compound, case, method, remark, "base-10 logarithm of the per-site rate (s⁻¹, per free site) of barrier crossing from the gas at 1 Torr and 100 °C", "base-10 logarithm of the per-site rate (s⁻¹, per free site) of barrier crossing from the gas at 1 Torr and 200 °C", "base-10 logarithm of the per-site rate (s⁻¹, per free site) of barrier crossing from the gas at 1 Torr and 300 °C", "base-10 logarithm of the per-site rate (s⁻¹, per free site) of barrier crossing from the gas at 1 Torr and 400 °C", "log10[k(100 °C)/s⁻¹], starting from the adsorbed state", "log10[k(200 °C)/s⁻¹], starting from the adsorbed state"
"silanol-terminated SiO2(101) in the α-cristobalite structure, αOH = 4.9 OH/nm² (single silanols only)", "reaction O-Ni(dmap)* + H2O → O-Ni(OH)* + Hdmap (co-reactant's ligand exchange; following O-H* + Ni(dmap)2 → O-Ni(dmap)* + Hdmap; the grafted Ni is bonded to one O of the surface; dmap = 1-dimethylamino-2-propoxo), slab model with a 1.63 nm² lateral cell", transition-state theory on HSE06-D3(BJ)//r2SCAN+rVV10, r2SCAN+rVV10 missed its lab check on barriers; a higher saddle may lie on the way; the products lie above the transition state; the reference surface isn't in its lowest form; the reference surface relaxed to a lower form, 4.9, 4.2, 3.8, 3.5, 6.4, 7.7